We ran PET-OMat-S (machine-learned potential) on Ni3Zn3Ga (R-3m) and found that its lowest q = 0 optical phonon frequency ν_opt (minus sign if imaginary) is 79.44 cm⁻¹. When PbSnS2 (R-3m) (+1% biaxial strain in the (0001) plane) is calculated with MS1, the volume is 26.0 Å³ per atom. When La2AgAuIn2Ga4 (C2) (+0.8% biaxial strain in the (001) plane) is calculated with r2SCAN+SOC, the calculated Eg is 0.00 eV. When ScLaRu2Sn2 (P4mm) is calculated with DFT-PBEsol (remark: without LO-TO splitting), the highest phonon wavenumber at q = 0 (without LO–TO splitting) is 223 cm⁻¹. When Sc2InAlN4 (Pm) (+0.5% biaxial strain in the (010) plane) is calculated with DFT-HSE06, the calculated smallest direct gap is 3.102 eV. When LaAlSeS (Pm) is calculated with DFT-PBEsol, the highest phonon frequency at q = 0 for the cell used in the calculation is 333.5 cm⁻¹ and the mixing energy relative to LaAlSe2 and LaAlS2 in the Pm structure is 34.48 meV/atom. When ordered TaAs0.5P0.5 (Pmc21) (on the lattice of Mo2AsP) is calculated with DFT-PBEsol, the ρ(300 K) is 35.3 uOhm cm. We ran PET-MAD-S 1.6 (machine-learned potential) on V3InC2 (P63/mmc) and found that its lowest q = 0 optical phonon frequency ν_opt (minus sign if imaginary) is 64.66 cm⁻¹. When NaYOsH6 (F-43m) (at 4 GPa) is calculated with DFT-HSE06, the calculated smallest direct gap is 4.240 eV. We ran DFT-PBEsol on HfTi2Te3H6 (Cm) and found that its volume is 12.2 Å³ per atom. We ran PET-MAD-S 1.6 (machine-learned potential) on In2AlNSb2 (P3m1) (remark: without LO-TO splitting) and found that its highest phonon wavenumber at q = 0 (without LO–TO splitting) is 693 cm⁻¹. We ran RPA@r2SCAN on AgAlGeS4 (I-4) and found that its heat of formation is -0.79 eV/atom. We ran DFT-HSE06 on Hf3Nb5Ru4 (I4/mmm) (-2% uniaxial strain along [001]) and found that its calculated Eg is 0.00 eV. We ran AM05 on LaYSbBi (Cm) and found that its calculated Eg is 0.00 eV. We ran PET-MAD-S 1.6 (machine-learned potential) on MgIn2Se4 (magnesium indium selenide) (I-42m) (-0.8% biaxial strain in the (110) plane) and found that its lowest q = 0 optical phonon frequency ν_opt (minus sign if imaginary) is 66.31 cm⁻¹. We ran DFT-HSE06 on LiNO3 (lithium nitrate) (R-3c) and found that its calculated smallest direct gap is 5.670 eV. When Sr2Mg2Pd2Sn3Ge (C2) is calculated with PET-OMat-S (machine-learned potential), the heat of formation is -0.57 eV/atom. We ran DFT-PBEsol on Ba2CaPb3S6 (C2/m) and found that its compression modulus is 53 GPa. We ran DFT-r2SCAN on NaHSeO4 (sodium hydrogen selenate) (I-4) and found that its calculated Eg is 3.81 eV. When CsRbP2F8 (C2) is calculated with DFT-r2SCAN, the calculated smallest direct gap is 5.020 eV. We ran AM05 on SrAs2 (P21/m) and found that its calculated Eg is 0.00 eV. We ran DFT-r2SCAN on CaCo2SiSb (I4mm) (-2.4% biaxial strain in the (001) plane) and found that its calculated Eg is 0.00 eV. We ran r2SCAN+D3(BJ) on Ga4Se5S (Cm) and found that its ρ_calc is 5.156 g/cm3, its nearest-neighbor distance averaged over all atoms is 2.391 Å, its a is 19.34 Å, its unit-cell edge length b is 3.799 Å, its unit-cell parameter c is 6.187 Å and its β (conventional cell) is 90.16 degrees. We ran HSE03 on TiPtZn (Cmcm) and found that its volume is 15.4 Å³ per atom. We ran DFT (LDA) on TeCl (C2/m) and found that its volume is 27.1 Å³ per atom. When BaOBr (C2/m) is calculated with mBEEF (remark: doubtful: it includes the strain energy of another functional's geometry), the heat of formation is -2.33 eV/atom. We ran DFT-PBEsol on PbCd2SeS2 (Cm) and found that its volume is 28.6 Å³ per atom. When Mn6Zn2CN (Fm-3m) is calculated with DFT (LDA), the net spin moment is 0.68 μ_B/atom. When Na2LiAg2AuC6 (C2) is calculated with DFT-HSE06, the calculated Eg is 3.18 eV. We ran BEEF-vdW on Zn2Hf2BiSb (Imma) (remark: doubtful: it includes the strain energy of another functional's geometry) and found that its mixing energy relative to ZnHfBi and ZnHfSb in the P4/nmm structure is 7.744 meV/atom. When ordered CdSe0.25Te0.75 (R-3m) is calculated with vdW-DF-cx, the calculated Eg is 0.00 eV. We ran N12 on Rb2MnSnS4 (I-42m) and found that its max. atomic spin moment ms is 4.134 Bohr magnetons.